Relaxed structures from a DFT study of Cl on C's site at the C core of the basal 30° Shockley partial in SiC (P63mc)

They can include metastable forms and reference structures, such as a clean host or a free molecule. Learned potentials proposed many of the starting structures, and made any amorphous part.

The defect in the dipole's cell (C447ClSi448, charge +1), relaxed in r2SCAN:
896
Lattice="19.1785 -20.1684 -0.681 18.2296 20.1684 0.7312 0 0 12.3107" pbc="T T T"
Si 12.15 0.393 0.042
Si 20.826 -2.2 0.13
C 15.412 -0.332 0.069
C 17.263 -17.957 0.194
Si 20.822 -17.33 0.198
C 20.901 -5.354 0.24
Si 19.112 -4.73 0.226
C 19.059 -2.835 0.153
C 24.435 -2.8 0.184
Si 15.506 -2.224 0.182
Si 26.211 -2.137 0.196
C 15.548 -15.434 0.286
C 20.881 -15.44 0.251
Si 19.106 -14.808 0.261
C 19.138 -12.913 0.291
C 24.495 -12.919 0.316
Si 15.584 -12.29 0.324
Si 20.922 -12.288 0.292
C 15.593 -10.404 0.323
C 20.932 -10.397 0.302
Si 17.371 -9.774 0.301
Si 22.714 -9.761 0.324
C 17.365 -7.88 0.282
C 22.708 -7.861 0.317
Si 15.588 -7.265 0.297
Si 20.921 -7.244 0.283
C 15.567 -5.378 0.267
Si 13.792 -4.764 0.305
Si 24.476 -4.696 0.277
C 13.747 -2.867 0.26
C 13.804 -12.903 0.364
C 10.257 -10.388 0.427
C 26.287 -10.403 0.385
Si 12.037 -9.775 0.374
C 12.034 -7.887 0.355
Si 10.255 -7.284 0.414
Si 26.286 -7.211 0.392
C 10.253 -5.379 0.425
C 26.282 -5.3 0.359
Si 10.25 -2.717 0.432
Si 28.07 -9.768 0.452
C 28.067 -7.857 0.478
Si 8.442 -4.823 0.507
Si 29.894 -4.699 0.544
C 31.672 -5.351 0.598
C 8.458 -2.924 0.563
C 29.938 -2.802 0.604
Cl 10.237 -0.482 0.609
C 3.215 -2.843 0.669
Si 4.989 -2.221 0.654
Si 31.75 -2.192 0.691
C 5.067 -0.323 0.748
Si 8.287 0.397 0.737
C 31.876 -0.297 0.838
Si 3.308 0.315 0.776
Si 35.412 0.321 0.84
Si 30.14 0.344 0.911
C 3.414 2.205 0.877
Si 6.991 2.841 0.948
C 8.797 2.153 1.002
C 30.2 2.243 1.026
Si 33.734 2.845 0.963
C 7.074 4.71 1.001
Si 5.284 5.354 0.968
Si 7.108 7.864 1.042
Si 28.479 2.972 1.142
Si 10.695 5.298 1.125
Si 32.014 5.374 1.07
C 10.689 7.209 1.125
C 28.489 4.829 1.163
Si 26.71 5.421 1.24
C 26.708 7.3 1.232
Si 12.473 7.855 1.206
Si 28.487 7.904 1.172
C 12.464 9.753 1.216
Si 24.925 10.398 1.228
C 24.927 12.282 1.224
Si 12.471 12.923 1.249
C 25.001 2.253 1.315
C 12.5 4.69 1.258
C 23.184 4.754 1.321
Si 16.083 5.352 1.325
Si 21.407 5.374 1.341
C 16.054 7.246 1.283
C 21.385 7.266 1.309
Si 17.83 7.877 1.304
Si 23.154 7.897 1.284
C 17.818 9.766 1.293
C 23.149 9.778 1.267
Si 14.248 10.39 1.262
Si 19.596 10.399 1.293
C 14.252 12.29 1.283
C 19.602 12.293 1.301
Si 17.825 12.915 1.31
Si 23.155 12.908 1.271
C 17.85 14.804 1.342
C 23.171 14.794 1.302
Si 16.077 15.438 1.34
Si 21.403 15.431 1.339
Si 25.078 0.353 1.436
C 14.351 2.186 1.418
C 19.713 2.216 1.425
Si 12.537 2.81 1.372
Si 17.928 2.839 1.424
Si 23.227 2.866 1.37
C 17.869 4.726 1.356
C 16.127 17.333 1.402
Si 17.915 17.964 1.42
C 23.348 -0.297 1.524
Si 19.819 0.321 1.53
C 17.993 19.859 1.499
C 18.07 -0.322 1.568
Si 14.531 0.293 1.613
C 19.922 -17.958 1.723
Si 18.158 -17.328 1.741
C 16.402 -2.848 1.724
C 21.735 -2.823 1.692
Si 18.162 -2.212 1.68
Si 23.506 -2.181 1.687
C 12.756 -0.356 1.689
C 18.21 -15.439 1.795
Si 16.442 -14.805 1.825
Si 21.78 -14.809 1.801
C 21.814 -12.912 1.83
Si 18.249 -12.29 1.835
C 18.26 -10.402 1.839
Si 20.039 -9.768 1.838
C 14.704 -7.89 1.846
C 20.033 -7.872 1.824
Si 18.252 -7.255 1.815
C 18.231 -5.366 1.777
C 23.585 -5.335 1.818
Si 16.451 -4.743 1.788
Si 21.787 -4.718 1.773
C 27.207 -2.722 1.816
Si 12.871 -2.256 1.803
C 16.469 -12.913 1.855
Si 12.923 -12.277 1.913
Si 23.601 -12.288 1.854
C 12.928 -10.397 1.905
C 23.609 -10.394 1.87
Si 14.707 -9.779 1.866
Si 25.393 -9.759 1.915
C 25.389 -7.848 1.92
Si 12.928 -7.287 1.885
Si 23.599 -7.23 1.861
C 12.92 -5.406 1.868
Si 27.192 -4.654 1.904
Si 9.364 -9.776 1.973
C 9.363 -7.893 1.96
Si 7.583 -7.287 2.028
Si 28.965 -7.224 2.034
Si 11.153 -4.827 1.99
C 11.122 -2.923 2.005
C 7.586 -5.409 2.058
C 28.975 -5.319 2.052
Si 5.822 -4.756 2.114
Si 29.051 -2.16 2.144
Si 32.579 -4.723 2.161
C 5.856 -2.86 2.174
C 32.629 -2.826 2.229
Si 7.623 -2.263 2.151
Si 2.339 -2.208 2.22
Si 34.426 -2.201 2.268
C 7.699 -0.357 2.28
C 2.411 -0.312 2.297
Si 0.655 0.32 2.319
Si 5.927 0.301 2.327
Si 27.636 0.551 2.348
C 34.514 -0.306 2.367
Si 32.757 0.329 2.403
Si 4.314 2.834 2.439
C 29.273 -0.294 2.455
C 6.094 2.188 2.457
C 32.841 2.219 2.497
C 4.382 4.722 2.492
Si 9.771 2.74 2.644
Si 31.089 2.861 2.567
C 9.787 4.647 2.629
C 31.123 4.751 2.615
Si 7.993 5.319 2.568
C 8.006 7.224 2.588
C 27.62 2.37 2.705
Si 29.369 5.418 2.694
C 29.376 7.297 2.703
Si 9.792 7.851 2.655
C 9.787 9.754 2.68
Si 11.569 10.393 2.746
Si 25.853 2.919 2.824
C 25.828 4.792 2.797
Si 13.401 5.335 2.802
Si 24.055 5.398 2.844
C 13.376 7.232 2.76
C 18.722 7.256 2.849
C 24.043 7.284 2.821
Si 15.157 7.868 2.81
Si 20.495 7.885 2.846
Si 25.818 7.903 2.777
C 15.144 9.759 2.807
C 20.486 9.771 2.83
C 25.815 9.78 2.759
Si 16.925 10.395 2.829
Si 22.261 10.402 2.81
C 11.569 12.299 2.773
C 16.93 12.291 2.844
C 22.266 12.292 2.813
Si 15.151 12.915 2.832
Si 20.492 12.914 2.841
C 11.603 2.132 2.887
C 22.361 2.231 2.928
Si 20.584 2.849 2.95
C 15.195 4.714 2.865
C 20.53 4.737 2.892
Si 18.75 5.363 2.888
C 15.176 14.807 2.864
C 20.513 14.802 2.873
Si 18.744 15.436 2.89
C 18.789 17.33 2.948
C 26.057 -0.247 2.99
Si 22.455 0.336 3.044
C 17.048 2.206 2.972
Si 15.252 2.827 2.951
C 15.442 -0.339 3.139
C 20.709 -0.312 3.089
Si 17.181 0.311 3.091
C 19.059 -2.836 3.233
Si 20.824 -2.199 3.21
C 17.263 -17.956 3.271
Si 20.82 -17.329 3.277
C 20.879 -15.439 3.33
Si 19.106 -14.807 3.339
C 15.576 -5.381 3.344
C 20.901 -5.354 3.319
Si 19.113 -4.731 3.305
C 13.765 -2.875 3.329
C 24.451 -2.788 3.26
Si 15.517 -2.229 3.258
Si 26.239 -2.118 3.28
Si 11.812 0.255 3.287
C 15.549 -15.434 3.363
C 13.805 -12.904 3.441
C 19.138 -12.912 3.369
C 24.496 -12.921 3.393
Si 15.584 -12.291 3.401
Si 20.921 -12.288 3.371
C 15.594 -10.407 3.4
C 20.932 -10.397 3.381
Si 17.372 -9.775 3.379
Si 22.713 -9.762 3.403
C 12.035 -7.899 3.433
C 17.368 -7.882 3.36
C 22.707 -7.862 3.395
Si 15.591 -7.268 3.375
Si 20.922 -7.245 3.361
C 26.284 -5.3 3.435
Si 13.802 -4.77 3.387
Si 24.482 -4.69 3.355
C 10.256 -10.389 3.505
C 26.287 -10.403 3.463
Si 12.038 -9.781 3.452
Si 28.07 -9.767 3.529
Si 10.251 -7.306 3.494
Si 26.286 -7.211 3.469
C 10.245 -5.437 3.507
C 28.067 -7.856 3.555
Si 8.473 -4.798 3.593
Si 29.893 -4.7 3.627
Si 10.231 -2.335 3.616
C 31.671 -5.351 3.676
C 8.471 -2.916 3.653
C 3.207 -2.846 3.745
C 29.934 -2.804 3.694
Si 4.978 -2.223 3.737
Si 31.745 -2.187 3.776
C 5.037 -0.327 3.828
C 31.857 -0.294 3.934
Si 3.293 0.316 3.853
Si 8.577 0.269 3.887
Si 35.413 0.322 3.917
Si 30.1 0.352 4.006
C 3.41 2.206 3.957
Si 7.019 2.809 4.036
Si 33.733 2.846 4.04
Si 5.29 5.348 4.048
C 10.218 -0.512 4.128
C 8.801 2.14 4.097
C 30.203 2.241 4.11
C 7.075 4.697 4.08
Si 32.015 5.374 4.147
Si 7.108 7.863 4.122
Si 28.474 2.928 4.229
C 28.485 4.804 4.245
Si 10.7 5.299 4.203
C 10.69 7.211 4.202
C 12.504 4.687 4.326
Si 26.712 5.415 4.319
C 26.708 7.295 4.31
Si 12.474 7.855 4.283
Si 28.486 7.905 4.25
C 12.464 9.753 4.294
C 23.148 9.777 4.344
Si 14.249 10.391 4.34
Si 24.925 10.397 4.307
C 24.926 12.28 4.305
Si 12.471 12.923 4.327
Si 23.154 12.906 4.349
C 25.001 2.262 4.389
Si 12.543 2.797 4.426
Si 23.228 2.867 4.445
C 17.869 4.726 4.434
C 23.183 4.755 4.398
Si 16.082 5.351 4.404
Si 21.407 5.374 4.418
C 16.054 7.246 4.36
C 21.384 7.266 4.386
Si 17.83 7.877 4.381
Si 23.154 7.896 4.362
C 17.818 9.765 4.37
Si 19.596 10.399 4.371
C 14.252 12.29 4.361
C 19.602 12.292 4.379
Si 17.825 12.915 4.388
C 17.849 14.804 4.419
C 23.168 14.791 4.381
Si 16.077 15.438 4.418
Si 21.401 15.429 4.418
Si 25.117 0.37 4.497
C 14.364 2.189 4.488
C 19.713 2.216 4.504
Si 17.927 2.838 4.502
C 16.127 17.333 4.479
Si 17.914 17.964 4.498
C 23.368 -0.288 4.585
Si 19.816 0.321 4.612
C 17.992 19.859 4.576
C 12.86 -0.372 4.728
C 18.066 -0.322 4.651
Si 14.555 0.295 4.656
C 19.921 -17.958 4.802
Si 18.157 -17.328 4.82
C 16.402 -2.848 4.805
C 21.739 -2.82 4.767
Si 18.161 -2.211 4.76
Si 23.511 -2.174 4.76
C 18.209 -15.439 4.873
Si 16.441 -14.806 4.903
Si 21.782 -14.809 4.879
C 16.468 -12.913 4.933
C 21.814 -12.912 4.908
Si 18.249 -12.29 4.913
Si 23.603 -12.292 4.932
C 18.26 -10.402 4.918
C 23.609 -10.396 4.948
Si 14.709 -9.782 4.944
Si 20.039 -9.768 4.917
C 14.71 -7.898 4.923
C 20.033 -7.873 4.902
Si 18.252 -7.256 4.893
Si 23.6 -7.23 4.937
C 12.935 -5.426 4.941
C 18.232 -5.367 4.856
C 23.586 -5.335 4.893
Si 16.451 -4.743 4.868
Si 21.789 -4.717 4.85
C 27.198 -2.732 4.897
Si 12.885 -2.269 4.875
Si 12.924 -12.277 4.991
C 12.93 -10.399 4.984
Si 25.393 -9.759 4.993
C 9.361 -7.901 5.043
C 25.389 -7.848 4.998
Si 12.935 -7.295 4.96
Si 11.161 -4.849 5.026
Si 27.189 -4.658 4.982
C 11.174 -3.018 5.022
Si 9.363 -9.779 5.055
Si 7.586 -7.281 5.106
Si 28.965 -7.226 5.112
C 7.589 -5.405 5.131
C 28.973 -5.323 5.13
Si 5.824 -4.757 5.19
Si 32.581 -4.724 5.238
Si 7.598 -2.248 5.219
Si 29.022 -2.148 5.223
C 5.839 -2.868 5.251
C 32.634 -2.829 5.304
Si 2.337 -2.209 5.3
Si 34.428 -2.201 5.345
C 7.608 -0.357 5.328
C 2.407 -0.313 5.379
C 34.522 -0.307 5.443
Si 0.652 0.319 5.399
Si 5.915 0.303 5.391
C 29.161 -0.263 5.516
Si 32.769 0.331 5.472
C 6.09 2.188 5.534
Si 4.32 2.834 5.518
C 32.844 2.221 5.574
Si 31.093 2.863 5.641
C 4.382 4.722 5.569
Si 8 5.311 5.642
Si 9.799 2.737 5.701
C 9.796 4.65 5.706
C 31.124 4.752 5.692
C 8.007 7.221 5.665
Si 9.792 7.851 5.732
C 27.591 2.374 5.778
Si 29.37 5.42 5.764
C 13.376 7.231 5.837
C 29.376 7.297 5.778
C 9.787 9.754 5.758
C 25.814 9.777 5.837
Si 11.569 10.393 5.824
C 10.25 -0.521 5.91
C 11.644 2.151 5.949
Si 25.839 2.929 5.899
C 15.194 4.714 5.943
C 25.822 4.799 5.877
Si 13.399 5.332 5.876
Si 24.052 5.401 5.922
C 18.722 7.256 5.927
C 24.041 7.285 5.899
Si 15.156 7.867 5.887
Si 20.495 7.885 5.924
Si 25.816 7.902 5.855
C 15.144 9.759 5.884
C 20.485 9.771 5.908
Si 16.925 10.394 5.907
Si 22.261 10.402 5.889
C 11.569 12.299 5.851
C 16.931 12.29 5.921
C 22.266 12.291 5.892
Si 15.151 12.915 5.909
Si 20.492 12.914 5.919
C 15.177 14.806 5.941
C 25.95 -0.285 6.046
C 22.365 2.23 6.006
Si 15.249 2.826 6.023
Si 20.586 2.848 6.028
C 20.531 4.737 5.969
Si 18.75 5.362 5.966
C 20.513 14.801 5.952
Si 18.743 15.435 5.969
C 18.787 17.33 6.027
Si 22.466 0.336 6.113
Si 27.591 0.555 6.142
C 17.047 2.207 6.051
C 15.428 -0.333 6.221
C 20.717 -0.311 6.165
Si 11.883 0.259 6.186
Si 17.169 0.312 6.175
C 17.262 -17.957 6.35
C 19.061 -2.835 6.312
C 24.435 -2.8 6.339
Si 15.51 -2.222 6.337
Si 20.827 -2.2 6.287
Si 20.822 -17.329 6.354
C 15.548 -15.434 6.442
C 20.88 -15.44 6.407
Si 19.106 -14.807 6.417
C 19.138 -12.913 6.447
Si 20.922 -12.288 6.448
C 17.367 -7.882 6.438
Si 20.922 -7.245 6.439
C 15.573 -5.381 6.422
C 20.902 -5.354 6.396
Si 19.114 -4.731 6.383
Si 24.476 -4.696 6.433
C 13.764 -2.872 6.415
Si 26.211 -2.137 6.352
C 13.804 -12.904 6.52
C 24.5 -12.927 6.471
Si 15.583 -12.29 6.481
C 15.594 -10.406 6.48
C 20.932 -10.398 6.459
C 26.288 -10.404 6.541
Si 12.038 -9.78 6.531
Si 17.371 -9.774 6.457
Si 22.714 -9.762 6.48
C 12.035 -7.898 6.51
C 22.708 -7.861 6.473
Si 15.59 -7.267 6.452
Si 26.286 -7.211 6.548
C 26.282 -5.3 6.514
Si 13.797 -4.765 6.46
Si 10.262 -2.326 6.503
C 10.257 -10.392 6.584
Si 28.07 -9.768 6.607
C 28.067 -7.857 6.633
Si 10.253 -7.296 6.571
C 10.249 -5.429 6.573
Si 8.482 -4.784 6.658
Si 29.894 -4.699 6.699
C 8.49 -2.904 6.704
C 31.672 -5.351 6.753
C 3.208 -2.846 6.824
C 29.938 -2.802 6.759
Si 4.981 -2.22 6.812
Si 31.751 -2.192 6.846
Si 8.669 0.231 6.801
C 5.034 -0.326 6.904
Si 3.297 0.316 6.934
C 31.877 -0.297 6.994
Si 35.411 0.321 6.997
C 3.411 2.205 7.034
Si 30.14 0.344 7.066
Si 7.045 2.785 7.102
Si 33.733 2.845 7.119
Si 5.299 5.339 7.123
C 8.846 2.109 7.156
C 30.2 2.242 7.181
C 7.087 4.683 7.155
Si 32.014 5.374 7.226
Si 7.11 7.861 7.198
Si 28.479 2.972 7.298
C 28.49 4.828 7.319
Si 10.701 5.3 7.279
C 10.691 7.212 7.28
Si 28.487 7.902 7.329
C 12.505 4.692 7.406
Si 26.71 5.42 7.396
C 16.053 7.246 7.438
C 26.708 7.298 7.388
Si 12.473 7.855 7.36
Si 23.154 7.897 7.44
C 12.465 9.753 7.371
C 17.818 9.765 7.448
C 23.149 9.777 7.422
Si 14.249 10.39 7.417
Si 19.596 10.399 7.449
Si 24.925 10.398 7.385
C 14.252 12.29 7.438
C 24.927 12.281 7.382
Si 12.472 12.923 7.404
Si 23.155 12.907 7.428
C 25.001 2.253 7.47
Si 12.542 2.8 7.494
Si 23.227 2.866 7.526
C 17.869 4.726 7.512
C 23.184 4.754 7.477
Si 16.082 5.352 7.48
Si 21.407 5.373 7.497
C 21.384 7.265 7.465
Si 17.829 7.877 7.459
C 19.601 12.292 7.457
Si 17.825 12.915 7.466
C 17.849 14.804 7.498
C 23.17 14.791 7.459
Si 16.077 15.438 7.496
Si 21.403 15.43 7.496
Si 25.078 0.353 7.592
C 14.358 2.192 7.566
C 19.712 2.216 7.581
Si 17.927 2.838 7.578
C 16.126 17.333 7.558
Si 17.913 17.963 7.577
C 18.068 -0.322 7.726
C 23.348 -0.297 7.681
Si 14.491 0.298 7.721
Si 19.817 0.321 7.688
C 17.991 19.859 7.657
C 21.736 -2.823 7.848
Si 18.159 -2.211 7.838
Si 23.506 -2.181 7.843
C 12.742 -0.352 7.787
C 19.922 -17.959 7.879
Si 18.158 -17.328 7.897
C 18.231 -5.366 7.933
Si 16.45 -4.742 7.943
Si 21.787 -4.718 7.929
C 16.4 -2.848 7.882
Si 12.847 -2.239 7.936
C 18.21 -15.439 7.951
Si 16.442 -14.805 7.981
Si 21.785 -14.812 7.955
C 16.469 -12.913 8.011
C 21.816 -12.914 7.985
Si 18.249 -12.29 7.991
Si 23.604 -12.293 8.007
C 18.26 -10.402 7.996
C 23.61 -10.397 8.025
Si 14.706 -9.776 8.021
Si 20.039 -9.768 7.994
C 14.701 -7.887 8
C 20.033 -7.872 7.979
Si 12.924 -7.277 8.035
Si 18.252 -7.254 7.97
Si 23.6 -7.23 8.016
C 12.912 -5.397 8.015
C 23.585 -5.335 7.974
C 27.208 -2.722 7.971
Si 12.923 -12.277 8.07
C 12.928 -10.398 8.062
Si 9.364 -9.776 8.131
Si 25.393 -9.76 8.07
C 9.362 -7.898 8.119
C 25.389 -7.849 8.076
Si 11.138 -4.78 8.078
Si 27.192 -4.655 8.059
C 11.113 -2.9 8.067
Si 7.588 -7.276 8.179
Si 28.966 -7.224 8.19
C 7.596 -5.398 8.204
C 28.976 -5.319 8.207
Si 5.832 -4.75 8.262
Si 32.579 -4.723 8.316
C 5.861 -2.86 8.321
Si 7.639 -2.241 8.276
Si 29.051 -2.16 8.3
C 32.629 -2.826 8.385
Si 2.339 -2.209 8.377
Si 34.426 -2.201 8.424
C 7.715 -0.356 8.353
Si 5.975 0.293 8.428
C 2.409 -0.313 8.457
C 34.514 -0.306 8.524
Si 0.655 0.319 8.477
Si 27.636 0.551 8.503
C 29.273 -0.294 8.611
Si 32.756 0.329 8.559
C 6.107 2.18 8.605
Si 4.331 2.827 8.589
C 4.387 4.717 8.646
C 32.841 2.219 8.653
Si 31.089 2.861 8.723
Si 8.001 5.309 8.716
C 8.007 7.22 8.742
Si 9.796 2.725 8.768
C 9.794 4.646 8.781
C 31.123 4.751 8.771
Si 9.792 7.85 8.809
C 9.787 9.754 8.836
C 27.62 2.37 8.861
Si 29.369 5.418 8.85
C 13.376 7.232 8.916
C 29.376 7.297 8.86
Si 25.817 7.903 8.933
C 25.815 9.778 8.915
Si 11.569 10.392 8.901
C 11.569 12.299 8.928
C 11.637 2.167 9.029
Si 25.853 2.919 8.98
C 15.194 4.714 9.021
C 20.53 4.737 9.047
C 25.828 4.792 8.953
Si 13.399 5.334 8.951
Si 18.749 5.362 9.043
Si 24.055 5.398 9
C 18.722 7.256 9.005
C 24.043 7.283 8.976
Si 15.156 7.868 8.965
Si 20.494 7.885 9.001
C 15.144 9.759 8.962
C 20.485 9.771 8.986
Si 16.925 10.395 8.985
Si 22.261 10.402 8.966
C 16.93 12.291 8.999
C 22.266 12.292 8.969
Si 15.151 12.915 8.987
Si 20.492 12.914 8.997
C 15.176 14.807 9.019
C 20.513 14.801 9.029
Si 18.744 15.435 9.046
C 26.057 -0.247 9.145
C 17.045 2.206 9.127
C 22.36 2.23 9.084
Si 15.25 2.826 9.095
Si 20.583 2.849 9.105
C 18.789 17.33 9.105
C 20.707 -0.312 9.245
Si 17.163 0.311 9.24
Si 22.453 0.336 9.2
C 15.413 -0.336 9.275
Si 11.793 0.277 9.288
C 17.263 -17.957 9.427
Si 20.825 -17.331 9.43
C 19.057 -2.835 9.39
C 24.452 -2.788 9.416
Si 15.499 -2.225 9.407
Si 20.823 -2.199 9.366
Si 26.239 -2.118 9.435
C 15.549 -15.434 9.519
C 20.882 -15.441 9.484
Si 19.107 -14.808 9.494
C 19.139 -12.913 9.525
C 24.498 -12.924 9.549
Si 20.922 -12.288 9.525
C 20.932 -10.398 9.536
Si 17.37 -9.773 9.534
C 17.364 -7.879 9.515
Si 15.586 -7.263 9.528
Si 20.921 -7.245 9.517
C 15.568 -5.375 9.498
C 20.9 -5.354 9.475
Si 13.791 -4.757 9.528
Si 19.111 -4.73 9.46
Si 24.482 -4.69 9.51
C 13.741 -2.862 9.483
C 13.805 -12.903 9.598
Si 15.584 -12.289 9.557
C 15.593 -10.404 9.556
C 26.288 -10.404 9.618
Si 12.037 -9.775 9.607
Si 22.714 -9.762 9.557
C 12.034 -7.891 9.587
C 22.707 -7.862 9.55
Si 10.255 -7.286 9.639
Si 26.286 -7.211 9.624
C 10.251 -5.408 9.638
C 26.284 -5.3 9.59
Si 10.233 -2.257 9.624
C 10.236 -0.477 9.594
C 10.256 -10.387 9.662
Si 28.07 -9.768 9.684
C 28.067 -7.857 9.71
Si 8.479 -4.777 9.734
C 31.671 -5.352 9.831
Si 29.893 -4.7 9.782
C 8.482 -2.9 9.794
C 29.934 -2.804 9.849
C 3.216 -2.844 9.9
Si 4.994 -2.223 9.879
Si 31.745 -2.188 9.931
Si 8.665 0.255 9.914
C 5.067 -0.327 9.959
Si 3.312 0.313 10
C 31.857 -0.294 10.09
Si 35.414 0.321 10.074
C 3.418 2.203 10.108
Si 30.1 0.352 10.161
C 8.822 2.134 10.235
Si 7.036 2.799 10.172
Si 33.734 2.846 10.195
C 7.08 4.691 10.233
Si 5.295 5.344 10.199
C 30.203 2.241 10.265
Si 32.015 5.374 10.303
Si 7.109 7.862 10.274
Si 28.474 2.928 10.384
C 28.485 4.804 10.4
Si 10.699 5.297 10.351
C 10.689 7.209 10.358
Si 12.473 7.854 10.439
Si 28.486 7.906 10.406
C 12.464 9.752 10.45
C 25 2.262 10.544
C 12.505 4.694 10.487
Si 26.712 5.416 10.474
C 16.053 7.245 10.516
C 21.384 7.266 10.542
C 26.709 7.296 10.465
Si 17.829 7.877 10.537
Si 23.154 7.897 10.517
C 17.817 9.765 10.526
C 23.149 9.778 10.499
Si 14.248 10.39 10.495
Si 19.596 10.399 10.526
Si 24.925 10.399 10.46
C 14.252 12.29 10.516
C 19.602 12.292 10.535
C 24.927 12.282 10.455
Si 12.471 12.923 10.482
Si 17.825 12.915 10.543
Si 23.156 12.909 10.503
C 23.172 14.794 10.533
C 14.364 2.192 10.645
Si 12.55 2.811 10.551
Si 23.228 2.867 10.601
C 17.867 4.725 10.59
C 23.183 4.755 10.554
Si 16.08 5.35 10.558
Si 21.407 5.374 10.574
C 17.85 14.804 10.575
Si 16.077 15.437 10.574
Si 21.405 15.431 10.571
C 16.128 17.333 10.635
C 23.368 -0.289 10.74
Si 25.117 0.37 10.652
C 19.71 2.215 10.66
Si 17.924 2.837 10.656
Si 17.915 17.964 10.654
C 17.994 19.859 10.734
C 18.054 -0.321 10.803
Si 14.548 0.3 10.795
Si 19.809 0.32 10.765
C 21.739 -2.82 10.922
Si 18.154 -2.211 10.914
Si 23.511 -2.174 10.915
C 12.813 -0.36 10.859
C 19.925 -17.959 10.956
Si 18.159 -17.329 10.974
C 18.211 -15.439 11.028
Si 21.781 -14.809 11.032
Si 18.25 -7.254 11.048
C 18.227 -5.365 11.011
C 23.586 -5.335 11.048
Si 16.445 -4.74 11.021
Si 21.789 -4.717 11.005
C 16.391 -2.845 10.958
Si 12.871 -2.252 11.028
Si 16.442 -14.806 11.058
C 16.469 -12.912 11.088
C 21.815 -12.913 11.063
Si 12.923 -12.275 11.146
Si 18.249 -12.29 11.068
Si 23.602 -12.289 11.084
C 12.928 -10.394 11.139
C 18.26 -10.401 11.072
C 23.609 -10.395 11.102
Si 14.707 -9.777 11.099
Si 20.039 -9.768 11.071
Si 25.393 -9.759 11.147
C 14.704 -7.889 11.078
C 20.032 -7.872 11.057
Si 12.929 -7.283 11.111
Si 23.6 -7.23 11.092
C 12.923 -5.404 11.093
Si 11.156 -4.82 11.142
Si 27.19 -4.658 11.137
C 27.199 -2.732 11.052
Si 9.366 -9.77 11.209
C 9.366 -7.883 11.196
C 25.389 -7.848 11.153
C 11.13 -2.936 11.158
Si 7.585 -7.282 11.254
Si 28.965 -7.226 11.268
C 7.588 -5.405 11.277
C 28.973 -5.323 11.286
Si 5.824 -4.753 11.34
Si 7.624 -2.249 11.349
Si 32.58 -4.724 11.393
C 5.857 -2.859 11.405
Si 29.022 -2.148 11.379
C 32.634 -2.829 11.46
Si 2.345 -2.208 11.453
Si 34.428 -2.201 11.5
C 2.423 -0.313 11.531
C 7.681 -0.345 11.461
Si 5.93 0.299 11.508
C 34.522 -0.307 11.598
Si 0.661 0.319 11.553
Si 32.769 0.331 11.628
C 29.161 -0.263 11.671
C 6.097 2.188 11.682
C 32.844 2.221 11.73
Si 4.318 2.833 11.667
C 4.383 4.721 11.723
Si 9.77 2.733 11.826
Si 31.093 2.863 11.796
C 31.124 4.752 11.847
Si 7.997 5.315 11.79
C 8.007 7.221 11.82
C 27.591 2.374 11.934
C 9.795 4.641 11.862
Si 29.37 5.421 11.919
C 29.377 7.299 11.933
Si 9.792 7.851 11.887
C 9.787 9.754 11.914
C 25.822 4.8 12.032
Si 13.399 5.332 12.033
C 13.375 7.23 11.995
Si 15.156 7.867 12.043
Si 25.818 7.905 12.009
C 15.143 9.758 12.04
C 25.817 9.783 11.992
Si 11.569 10.393 11.979
Si 22.261 10.403 12.043
C 11.569 12.299 12.006
C 22.267 12.293 12.046
C 11.643 2.161 12.111
Si 25.839 2.93 12.054
C 15.192 4.713 12.101
C 20.531 4.737 12.124
Si 18.75 5.362 12.12
Si 24.052 5.402 12.077
C 18.722 7.256 12.082
C 24.042 7.286 12.054
Si 20.495 7.885 12.079
C 20.486 9.771 12.063
Si 16.925 10.394 12.062
C 16.93 12.29 12.077
Si 15.151 12.914 12.065
Si 20.493 12.915 12.074
C 15.177 14.806 12.097
C 20.515 14.803 12.106
Si 18.745 15.436 12.123
C 25.95 -0.285 12.201
C 17.043 2.206 12.209
C 22.364 2.23 12.161
Si 15.248 2.827 12.18
Si 20.585 2.848 12.182
C 18.792 17.331 12.182
C 20.715 -0.311 12.317
Si 17.165 0.311 12.331
Si 22.465 0.336 12.267
Si 27.591 0.555 12.297
